Formula, Case, Theory, Remark, Resonant phonon-scattering frequency [THz]
cubic BP, "substitutional Mg impurity at the B site (Mg_B), charge state -1", PBEsol (partly with r²SCAN force constants) + T-matrix, not checked against measurements, 3.8